MFM capacitor at V = 0 (film: Pca21 Hf0.5Zr0.5O2 (001), both electrodes: W (110)), 8 cation planes thick, ordered alloy, at +1% biaxial strain, bcc W strained to fit the film, abrupt single-domain model, polarization counted from cubic fluorite; RPBE on r2SCAN+rVV10 geometries (remark: not checked against measurements); out-of-plane electric field in the film (negative if it opposes the polarization): 2.9 MV/cm
zero-bias junction of FE HfO2(001) (Pca2_1) with Ti-terminated TiN(111) on both sides, 8 cation planes thick, rock-salt TiN strained to fit the film, abrupt single-domain model, polarization counted from cubic fluorite, with 1/2 O added for each outermost cation at its top interface, polarized toward the top interface; TASK on r2SCAN+rVV10 geometries (remark: not checked against measurements); out-of-plane electric field in the film (negative if it opposes the polarization): -1.8 MV/cm
a shorted capacitor of tetragonal (P4mm) PbTiO3 (001) on SrO-ended SrRuO3(001) and under Pt(001), 17 cation planes thick, ending in TiO2, cubic perovskite SrRuO3 and fcc Pt strained to fit the film, abrupt single-domain model, polarized away from the top interface, reached by spontaneous reversal from the opposite polarity; PBEsol on r2SCAN+rVV10 geometries (remark: not checked against measurements; carriers spilled into the film in r2SCAN+rVV10, so barriers and fields reflect a pinned band edge, not the interface); out-of-plane electric field in the film (negative if it opposes the polarization): -2.7 MV/cm
shorted ferroelectric capacitor with P4mm PbZr0.5Ti0.5O3(001) meeting the terminal Co plane of CoAl(001) at both interfaces, 17 cation planes thick, ending in (Zr,Ti)O2, ordered alloy, CsCl-type CoAl strained to fit the film, abrupt single-domain model; LDA on r2SCAN+rVV10 geometries (remark: not checked against measurements; sensitive to spin; a band edge is near the Fermi level in r2SCAN+rVV10, so carriers may spill into the film); out-of-plane electric field in the film (negative if it opposes the polarization): -3.3 MV/cm
MFM capacitor at V = 0 (film: Pca21 ZrO2 (001), both electrodes: Mo (110)), 8 cation planes thick, bcc Mo strained to fit the film, abrupt single-domain model, polarization counted from cubic fluorite, with 1/2 O removed and 1/2 N added for each outermost cation at its top interface, polarized toward the top interface; RPBE on r2SCAN+rVV10 geometries (remark: not checked against measurements); out-of-plane electric field in the film (negative if it opposes the polarization): -3.6 MV/cm
wurtzite Al0.67Sc0.33N(0001) capacitor with short-circuited Pt(111) electrodes, 8 cation planes thick, ordered alloy with zigzag chains of the rarer cation, fcc Pt strained to fit the film, abrupt single-domain model, with Hf in place of all the outermost cations at its top interface, polarized toward the top interface; PBEsol on r2SCAN+rVV10 geometries (remark: not checked against measurements); out-of-plane electric field in the film (negative if it opposes the polarization): -3.0 MV/cm
wurtzite AlN(0001) capacitor with short-circuited Pt(111) electrodes, 8 cation planes thick, fcc Pt strained to fit the film, abrupt single-domain model, with 1/3 N added for each outermost cation at its top interface, polarized toward the top interface; r2SCAN+rVV10 (remark: not checked against measurements; an electrode reconstructed); out-of-plane electric field in the film (negative if it opposes the polarization): -2.7 MV/cm
MFM capacitor at V = 0 (film: Pca21 Hf0.5Zr0.5O2 (111), both electrodes: Ru (0001)), 6 cation planes thick, ordered alloy, hcp Ru strained to fit the film, abrupt single-domain model, polarization counted from cubic fluorite, with Mg in place of all the outermost cations and 1 O removed for each outermost cation at its top interface, polarized away from the top interface; TASK on r2SCAN+rVV10 geometries (remark: not checked against measurements); out-of-plane electric field in the film (negative if it opposes the polarization): -6.9 MV/cm
zero-bias junction of FE Hf0.5Zr0.5O2(001) (Pca2_1) with Ti-terminated TiN(111) on both sides, 8 cation planes thick, ordered alloy, rock-salt TiN strained to fit the film, abrupt single-domain model, polarization counted from cubic fluorite, with 1/2 O removed and 1/2 N added for each outermost cation at its top interface, polarized toward the top interface; PBEsol on r2SCAN+rVV10 geometries (remark: not checked against measurements; the film became distorted at an interface); out-of-plane electric field in the film (negative if it opposes the polarization): -2.4 MV/cm
a shorted capacitor of polar (Pca21) ZrO2 (111) between Ru(0001) electrodes, 6 cation planes thick, hcp Ru strained to fit the film, abrupt single-domain model, polarization counted from cubic fluorite, with 1/2 O added for each outermost cation at its top interface, polarized away from the top interface; RPBE on r2SCAN+rVV10 geometries (remark: not checked against measurements); out-of-plane electric field in the film (negative if it opposes the polarization): -1.2 MV/cm
shorted capacitor with tetragonal (P42/nmc) ZrO2(100) meeting the terminal Ta plane of TaN(111) at both interfaces, 8 cation planes thick, clamped to the polar phase's lattice, pseudocubic indices, fourfold axis in the plane along the polar phase's long axis, rock-salt TaN strained to fit the film, abrupt single-domain model; LDA on r2SCAN+rVV10 geometries (remark: not checked against measurements; an electrode reconstructed; a band edge may be pinned at the Fermi level); out-of-plane electric field in the film (magnitude): 1.0 MV/cm
TiN/Al0.67Sc0.33N/TiN stack in short circuit ((0001)-oriented wurtzite film, Ti-terminated (111) electrodes), 8 cation planes thick, ordered alloy with zigzag chains of the rarer cation, rock-salt TiN strained to fit the film, abrupt single-domain model, with 1 N removed and 1 O added for each outermost cation at its top interface, polarized toward the top interface; PBEsol on r2SCAN+rVV10 geometries (remark: not checked against measurements; the electrode is strained by up to 5.6%; a band edge is near the Fermi level in r2SCAN+rVV10, so carriers may spill into the film); out-of-plane electric field in the film (negative if it opposes the polarization): -2.2 MV/cm
MFM capacitor at V = 0 (film: Pca21 Hf0.5Zr0.5O2 (001), both electrodes: Mo (110)), 8 cation planes thick, ordered alloy, bcc Mo strained to fit the film, abrupt single-domain model, polarization counted from cubic fluorite, with W in place of the metal of the electrode's first plane at its top interface, polarized toward the top interface; r2SCAN+rVV10 (remark: not checked against measurements); out-of-plane electric field in the film (negative if it opposes the polarization): 2.4 MV/cm
MFM capacitor of o-phase (Pca21) Hf0.5Zr0.5O2 (001) with its TaN(001) top and bottom electrodes shorted, 8 cation planes thick, ordered alloy, rock-salt TaN strained to fit the film, abrupt single-domain model, polarization counted from cubic fluorite; LDA on r2SCAN+rVV10 geometries (remark: not checked against measurements; the electrode is strained by up to 6.9%); out-of-plane electric field in the film (negative if it opposes the polarization): -2.5 MV/cm
short-circuited bottom SrRuO3(001) (SrO-terminated) / tetragonal P4mm BaTiO3(001) / top Ag(001) capacitor, 17 cation planes thick, ending in TiO2, cubic perovskite SrRuO3 and fcc Ag strained to fit the film, abrupt single-domain model, polarized away from the top interface; r2SCAN+rVV10 (remark: not checked against measurements; sensitive to spin; carriers spilled into the film in r2SCAN+rVV10, so barriers and fields reflect a pinned band edge, not the interface); out-of-plane electric field in the film (negative if it opposes the polarization): 0.5 MV/cm
a shorted capacitor of tetragonal (P4mm) PbZr0.5Ti0.5O3 (001) between Ir-ended IrAl(001) electrodes, 17 cation planes thick, ending in PbO, ordered alloy, CsCl-type IrAl strained to fit the film, abrupt single-domain model; RPBE on r2SCAN+rVV10 geometries (remark: not checked against measurements; the electrode is strained by up to 5.7%); out-of-plane electric field in the film (negative if it opposes the polarization): 0.2 MV/cm
SrVO3(001)/BaTiO3(001)/SrRuO3(001) stack, listed top to bottom, with both electrodes SrO-terminated and tetragonal P4mm BaTiO3, short-circuited, 17 cation planes thick, ending in TiO2, cubic perovskite SrRuO3 and cubic perovskite SrVO3 strained to fit the film, abrupt single-domain model, polarized away from the top interface; LDA on r2SCAN+rVV10 geometries (remark: not checked against measurements; sensitive to spin; a band edge is near the Fermi level in r2SCAN+rVV10, so carriers may spill into the film); out-of-plane electric field in the film (negative if it opposes the polarization): -1.2 MV/cm
zero-bias junction of FE ZrO2(001) (Pca2_1) with Zr-terminated ZrN(111) on both sides, 8 cation planes thick, rock-salt ZrN strained to fit the film, abrupt single-domain model, polarization counted from cubic fluorite; r2SCAN+rVV10 (remark: not checked against measurements; the electrode is strained by up to 6.2%; a band edge is near the Fermi level in r2SCAN+rVV10, so carriers may spill into the film); out-of-plane electric field in the film (negative if it opposes the polarization): -3.5 MV/cm
Pca2_1 Hf0.5Zr0.5O2(111) ferroelectric capacitor with Rh(111) electrodes under short-circuit boundary conditions, 6 cation planes thick, ordered alloy, fcc Rh strained to fit the film, abrupt single-domain model, polarization counted from cubic fluorite, with 1/2 H added for each outermost cation at its top interface, polarized away from the top interface; PBEsol on r2SCAN+rVV10 geometries (remark: not checked against measurements); out-of-plane electric field in the film (negative if it opposes the polarization): 0.2 MV/cm
MFM capacitor at V = 0 (film: Pca21 HfO2 (001), both electrodes: W (110)), 8 cation planes thick, bcc W strained to fit the film, abrupt single-domain model, polarization counted from cubic fluorite, with 1/2 H added for each outermost cation at its top interface, polarized toward the top interface; PBEsol on r2SCAN+rVV10 geometries (remark: not checked against measurements); out-of-plane electric field in the film (negative if it opposes the polarization): 1.8 MV/cm
MFM capacitor at V = 0 (film: Pca21 ZrO2 (001), both electrodes: W (110)), 10 cation planes thick, bcc W strained to fit the film, abrupt single-domain model, polarization counted from cubic fluorite; LDA on r2SCAN+rVV10 geometries (remark: not checked against measurements); out-of-plane electric field in the film (negative if it opposes the polarization): 1.1 MV/cm
slab of hexagonal wurtzite ZnO(0001) in contact on both sides with the (0001) surface of short-circuited rhenium electrodes, 8 cation planes thick, hcp Re strained to fit the film, single domain; r2SCAN+rVV10 (remark: not checked against measurements; an interface reacted; a band edge is near the Fermi level in r2SCAN+rVV10, so carriers may spill into the film); out-of-plane electric field in the film (negative if it opposes the polarization): 4.5 MV/cm
zero-bias junction of FE Hf0.5Zr0.5O2(001) (Pca2_1) with O-terminated IrO2(100) on both sides, 8 cation planes thick, ordered alloy, rutile IrO2 strained to fit the film, abrupt single-domain model, polarization counted from cubic fluorite, with 1/2 O added and 1/2 H added for each outermost cation at its top interface, polarized away from the top interface; PBEsol on r2SCAN+rVV10 geometries (remark: not checked against measurements); out-of-plane electric field in the film (negative if it opposes the polarization): -11.4 MV/cm
tetragonal (P4mm) PbTiO3(001) sandwiched between NbO2-terminated SrNbO3(001) electrodes under short-circuit conditions, 17 cation planes thick, ending in PbO, cubic perovskite SrNbO3 strained to fit the film, started as one domain, polarity named as it started; LDA on r2SCAN+rVV10 geometries (remark: not checked against measurements; the film split into two opposed domains, so its polarization and field are only means; the relaxation didn't fully converge; sensitive to the k-mesh; sensitive to spin; carriers spilled into the film in r2SCAN+rVV10, so barriers and fields reflect a pinned band edge, not the interface; rough, as the potential in the film isn't linear); out-of-plane electric field in the film (negative if it opposes the polarization): -0.4 MV/cm
a shorted capacitor of polar (Pca21) Hf0.5Zr0.5O2 (111) between Pt(111) electrodes, 6 cation planes thick, ordered alloy, fcc Pt strained to fit the film, abrupt single-domain model, polarization counted from cubic fluorite, with 1/2 O removed for each outermost cation at its top interface, polarized away from the top interface; r2SCAN+rVV10 (remark: not checked against measurements); out-of-plane electric field in the film (negative if it opposes the polarization): 1.5 MV/cm
wurtzite Al0.67Sc0.33N(0001) capacitor with short-circuited Mo(110) electrodes, 8 cation planes thick, ordered alloy with zigzag chains of the rarer cation, at -1% biaxial strain, bcc Mo strained to fit the film, abrupt single-domain model; LDA on r2SCAN+rVV10 geometries (remark: not checked against measurements; the electrode is strained by up to 5.3%); out-of-plane electric field in the film (negative if it opposes the polarization): -0.6 MV/cm
short-circuited Ir(001)/KNbO3(001)/Ir(001) capacitor with a tetragonal P4mm film, 16 cation planes thick, ending in NbO2 below and KO above, fcc Ir strained to fit the film, abrupt single-domain model, polarized toward the top interface; PBEsol on r2SCAN+rVV10 geometries (remark: not checked against measurements; sensitive to the k-mesh; a band edge is near the Fermi level in r2SCAN+rVV10, so carriers may spill into the film); out-of-plane electric field in the film (negative if it opposes the polarization): -0.8 MV/cm
zero-bias junction of FE Hf0.5Zr0.5O2(001) (Pca2_1) with N-terminated ZrN(111) on both sides, 8 cation planes thick, ordered alloy, rock-salt ZrN strained to fit the film, abrupt single-domain model, polarization counted from cubic fluorite; RPBE on r2SCAN+rVV10 geometries (remark: not checked against measurements; the electrode is strained by up to 6.7%; an electrode reconstructed); out-of-plane electric field in the film (negative if it opposes the polarization): 2.8 MV/cm
MFM capacitor at V = 0 (film: Pca21 Hf0.5Zr0.5O2 (001), both electrodes: V (110)), 8 cation planes thick, ordered alloy, bcc V strained to fit the film, abrupt single-domain model, polarization counted from cubic fluorite; LDA on r2SCAN+rVV10 geometries (remark: not checked against measurements); out-of-plane electric field in the film (negative if it opposes the polarization): -1.9 MV/cm
Pca2_1 HfO2(111) ferroelectric capacitor with Ni(111) electrodes under short-circuit boundary conditions, 6 cation planes thick, fcc Ni strained to fit the film, abrupt single-domain model, polarization counted from cubic fluorite; PBEsol on r2SCAN+rVV10 geometries (remark: not checked against measurements); out-of-plane electric field in the film (negative if it opposes the polarization): 0.2 MV/cm